Calculated properties

* B-doped rutile TiO₂ (3 B on Ti sites and 1 on interstitial sites per 12 f.u.), lowest in energy of the arrangements tried, relaxed to σ_ij = 0, P1 space group, indexed on the ideal rutile cell with a ≤ b: r2SCAN+rVV10 (remark: not checked against measurements; the rutile cell is partly reconstructed; the rutile cell can't hold a distortion that may lower it; undoped rutile TiO2 comes out much too soft; includes local shifts around the defects) mean polar displacement of Ti along a 0.016 Å, mean polar displacement of Ti along b 0.001 Å, mean polar displacement of Ti along c 0.030 Å
* monoclinic hafnia (P2₁/c), pair made of a Mg dopant on a Hf site and an interstitial Cu atom, charge +2, spin 1/2, about C1 symmetry, nucleus: Hf with 7 O at 2.06 to 2.18 Å, 2.17 Å from the atom with the most spin: PBEsol on HSE06 geometries (remark: hardly checked against measurements for such a metal; the isotropic part lacks core polarization) isotropic ¹⁷⁷Hf hyperfine coupling a -13.5 MHz, axial ¹⁷⁷Hf hyperfine coupling b (A∥ = a + 2b) -0.33 MHz
* an adlayer of NH2 on Al-terminated NiAl(100), 1.0 nm² cell: RPBE//rev-vdW-DF2 (remark: not checked against measurements; a forced packing, past saturation) mean formation energy per adsorbate (16.1 per nm², against NH3(g) and H2(g)) 0.41 eV
* rhodium silicide (RhSi) (Pnma), Sc dopant on a Si site: PBEsol on r2SCAN geometries (remark: not checked against measurements) solution energy (against bulk Sc and bulk Si) 1.10 eV